When triclinic AuVCl<sub>6</sub> in No. 2 is calculated with r²SCAN+U+rVV10, the ρ is 3.49 g/cm3 and the signed distance to the hull of all other phases (positive above) is 36 meV/atom.
When monoclinic La<sub>4</sub>GdO<sub>7</sub> in No. 8 is calculated with r2SCAN meta-GGA, the ρ is 6.85 g/cm3, the signed distance to the hull of all other phases (positive above) is 47 meV/atom and the cohesive energy is 6.84 eV atom⁻¹.
We ran r2SCAN meta-GGA on tetragonal Fe<sub>2</sub>MnGa in No. 123 and found that its ρ is 7.78 g/cm3, its signed distance to the hull of all other phases (positive above) is 30 meV/atom, its cohesive energy is 3.96 eV atom⁻¹ and its DOS at the Fermi level is 0.57 per eV per atom.
We ran r2SCAN meta-GGA on monoclinic LaZnO<sub>2</sub> in No. 11 and found that its ρ is 6.71 g/cm3, its signed distance to the hull of all other phases (positive above) is 73 meV/atom, its cohesive energy is 5.41 eV atom⁻¹ and its DOS at the Fermi level is 0.02 per eV per atom.
When Na3Mg3Hf7TaN14 in R3 is calculated with r2SCAN meta-GGA, the ρ is 9.02 g/cm3 and the cohesive energy is 6.11 eV atom⁻¹.
When orthorhombic Cr<sub>3</sub>Ni<sub>3</sub>Pd in No. 57 is calculated with r2SCAN meta-GGA, the ρ is 8.51 g/cm3, the signed distance to the hull of all other phases (positive above) is 79 meV/atom, the cohesive energy is 4.04 eV atom⁻¹ and the DOS at the Fermi level is 0.74 per eV per atom.
When monoclinic BaYCuO<sub>3</sub> in No. 12 is calculated with r2SCAN meta-GGA, the ρ is 5.55 g/cm3, the signed distance to the hull of all other phases (positive above) is 79 meV/atom and the cohesive energy is 5.73 eV atom⁻¹.
We ran r²SCAN+rVV10 on orthorhombic Ag<sub>3</sub>GaI<sub>4</sub> in No. 63 and found that its ρ is 5.85 g/cm3, its signed distance to the hull of all other phases (positive above) is 65 meV/atom and its cohesive energy is 2.59 eV atom⁻¹.
We ran r2SCAN meta-GGA on tetragonal W<sub>2</sub>RuSi<sub>3</sub> in No. 99 and found that its ρ is 11.22 g/cm3, its signed distance to the hull of all other phases (positive above) is 158 meV/atom, its cohesive energy is 6.26 eV atom⁻¹ and its DOS at the Fermi level is 0.32 per eV per atom.
We ran r²SCAN+rVV10 on orthorhombic IrO(AsO<sub>4</sub>) in No. 19 and found that its ρ is 6.22 g/cm3.
We ran r2SCAN meta-GGA on ErFe3N4 in #62 (spin-paired calculation) and found that its ρ is 7.90 g/cm3 and its DOS at the Fermi level is 0.737 per eV per atom.
We ran r²SCAN+rVV10 on HfSbPS6 in P-1 and found that its ρ is 4.08 g/cm3, its signed distance to the hull of all other phases (positive above) is 38 meV/atom and its cohesive energy is 4.27 eV atom⁻¹.
We ran r2SCAN meta-GGA on Cu4Si in I4/m and found that its ρ is 8.11 g/cm3, its cohesive energy is 4.10 eV atom⁻¹ and its DOS at the Fermi level is 0.246 per eV per atom. In the lab, Cu4Si (phase not stated) shows a density of 7.53 g/cm³.
When tetragonal V<sub>2</sub>O<sub>5</sub> (vanadium(V) oxide) in No. 122 is calculated with r²SCAN+rVV10, the ρ is 3.26 g/cm3 and the cohesive energy is 5.50 eV atom⁻¹. As measured, V2O5 (orthorhombic, Pmmn) has a cohesive energy of 3802 kJ/mol (atomization energy at 0 K). As measured, V2O5 (rhombic, Pmmn) has a density of 3.357 g/cm³ (291 K).
We ran r2SCAN meta-GGA on Sc2Rh3In in P-3m1 and found that its ρ is 8.67 g/cm3, its signed distance to the hull of all other phases (positive above) is 8 meV/atom, its cohesive energy is 5.43 eV atom⁻¹ and its DOS at the Fermi level is 0.19 per eV per atom.
When monoclinic Cr<sub>6</sub>Pt in No. 12 is calculated with r2SCAN meta-GGA, the ρ is 8.94 g/cm3, the signed distance to the hull of all other phases (positive above) is 29 meV/atom, the cohesive energy is 3.91 eV atom⁻¹ and the DOS at the Fermi level is 0.29 per eV per atom.
We ran r²SCAN+rVV10 on hexagonal TiP<sub>3</sub>N<sub>6</sub> in No. 190 and found that its ρ is 3.14 g/cm3, its signed distance to the hull of all other phases (positive above) is 308 meV/atom, its cohesive energy is 4.93 eV atom⁻¹ and its DOS at the Fermi level is 0.14 per eV per atom.
We ran rev-vdW-DF2 on cubic Lu<sub>2</sub>Pd<sub>3</sub>S<sub>6</sub> in No. 229 and found that its ρ is 5.04 g/cm3 and its signed distance to the hull of all other phases (positive above) is 93 meV/atom.
We ran r²SCAN+rVV10 on triclinic PrZrCl<sub>7</sub> in No. 2 and found that its ρ is 2.93 g/cm3.
We ran r2SCAN meta-GGA on tetragonal Li<sub>4</sub>Ga<sub>3</sub>AlGe<sub>4</sub> in No. 115 and found that its ρ is 4.35 g/cm3, its signed distance to the hull of all other phases (positive above) is 0 meV/atom and its cohesive energy is 3.16 eV atom⁻¹.
When ScZr3N5 in P21/m is calculated with r2SCAN meta-GGA, the ρ is 5.44 g/cm3, the signed distance to the hull of all other phases (positive above) is 49 meV/atom and the cohesive energy is 6.85 eV atom⁻¹.
We ran r2SCAN meta-GGA on orthorhombic Na<sub>3</sub>RhO<sub>2</sub> in No. 72 and found that its ρ is 4.06 g/cm3, its signed distance to the hull of all other phases (positive above) is 147 meV/atom, its cohesive energy is 3.45 eV atom⁻¹ and its DOS at the Fermi level is 0.74 per eV per atom.
We ran r²SCAN+rVV10 on Y3RuSb6 in P1 and found that its ρ is 6.65 g/cm3, its signed distance to the hull of all other phases (positive above) is 82 meV/atom, its cohesive energy is 4.50 eV atom⁻¹ and its DOS at the Fermi level is 0.19 per eV per atom.
We ran r²SCAN+U+rVV10 on triclinic MnNbP<sub>2</sub>O<sub>6</sub> in No. 1 and found that its ρ is 4.12 g/cm3, its signed distance to the hull of all other phases (positive above) is 127 meV/atom and its DOS at the Fermi level is 0.06 per eV per atom.
When trigonal Ag<sub>3</sub>ZrNbS<sub>5</sub> in No. 156 is calculated with r²SCAN+rVV10, the ρ is 5.65 g/cm3, the signed distance to the hull of all other phases (positive above) is 187 meV/atom, the cohesive energy is 4.53 eV atom⁻¹ and the DOS at the Fermi level is 0.30 per eV per atom.
We ran r²SCAN+rVV10 on orthorhombic YSe<sub>2</sub>F in No. 47 and found that its ρ is 4.92 g/cm3, its signed distance to the hull of all other phases (positive above) is 264 meV/atom, its cohesive energy is 4.84 eV atom⁻¹ and its DOS at the Fermi level is 0.29 per eV per atom.
We ran r²SCAN+rVV10 on tetragonal SnSe<sub>7</sub> in No. 139 and found that its ρ is 6.11 g/cm3, its signed distance to the hull of all other phases (positive above) is 245 meV/atom, its cohesive energy is 2.72 eV atom⁻¹ and its DOS at the Fermi level is 0.52 per eV per atom.
When monoclinic ZnPdV<sub>2</sub>O<sub>6</sub> in No. 8 is calculated with r²SCAN+U, the ρ is 5.32 g/cm3, the signed distance to the hull of all other phases (positive above) is 45 meV/atom and the DOS at the Fermi level is 0.12 per eV per atom.
We ran r2SCAN meta-GGA on tetragonal Sc<sub>2</sub>WCoOs<sub>4</sub>B<sub>2</sub> in No. 123 and found that its ρ is 13.32 g/cm3, its signed distance to the hull of all other phases (positive above) is 374 meV/atom, its cohesive energy is 6.68 eV atom⁻¹ and its DOS at the Fermi level is 0.84 per eV per atom.
When cubic MnPdSb<sub>6</sub> in No. 201 is calculated with r²SCAN+rVV10, the ρ is 7.09 g/cm3, the cohesive energy is 3.24 eV atom⁻¹ and the DOS at the Fermi level is 0.48 per eV per atom.
We ran r2SCAN meta-GGA on trigonal MgPdCu in No. 143 and found that its ρ is 7.50 g/cm3, its signed distance to the hull of all other phases (positive above) is 24 meV/atom, its cohesive energy is 3.69 eV atom⁻¹ and its DOS at the Fermi level is 0.34 per eV per atom.
When rhombohedral Lu<sub>2</sub>In<sub>3</sub>P<sub>5</sub> in No. 160 is calculated with r²SCAN+rVV10, the ρ is 5.90 g/cm3, the signed distance to the hull of all other phases (positive above) is 156 meV/atom and the cohesive energy is 4.26 eV atom⁻¹.